Compound & Case & Theory & Remark & Lower limit of log10 of the uptake rate on Si3N4 over that on SiO2 (550 °C) & Upper limit of log10 of the uptake rate on Si3N4 over that on SiO2 (550 °C) \\
\hline
NH$_{2}$/NH-terminated a-Si$_{3}$N$_{4}$ (4.3 and 4.3 nm⁻², respectively) versus OH-terminated a-SiO$_{2}$ (4.1 nm⁻²) & initial uptake of MoCl5 after the inhibitor acetylacetone (enol) (100 Pa; a full layer wherever it stays), precursor partial pressure 10 Pa & transition-state theory on HSE06-D3(BJ)//r2SCAN+rVV10 (no better than guessing on published processes) & r2SCAN+rVV10 missed its lab check on sticking probabilities; first steps on ideal surfaces, not a film's selectivity; one patch of a glass that a learned potential made; the limits are for a further step that takes 1 s or no time; the slab has a lower form; this approach missed its lab check on selectivity; uptake on Si3N4 may be too high; uptake on SiO2 may be too low & -35.0 & -22.2 \\